compound; symmetry; system; theory; remark; result
3C-SiC; F-43m; Ag on Si's site, net spin 2 μB at charge -1 and 1 μB at charge -2; hybrid DFT (HSE06); "the spin is unsure; such values missed their lab check"; FWHM at 0 K of the luminescence from hole capture by a centre of charge -2 0.32 eV
alpha-Al2O3; R-3c; Cu on Al's site, net spin 2 μB at charge 0 and 1 μB at charge -1; DFT (r2SCAN); such values missed their lab check; "full width at half maximum of the emission band at 0 K for electron capture at charge 0 0.69 eV; FWHM at 0 K of the luminescence from hole capture by a centre of charge -1 0.63 eV"
baddeleyite-type hafnium(IV) oxide; -; v_{O}-H_{i}, O site in a shell of 3 Hf, mean radius 2.08 Å, charge states +3 and +2 with net moments of 0 μB and 1 μB respectively; DD-r²SCAN; "one charge is never the lowest (negative U); the pair isn't bound at some charges; such values missed their lab check"; full width at half maximum of the emission band at 0 K for electron capture at charge +3 0.51 eV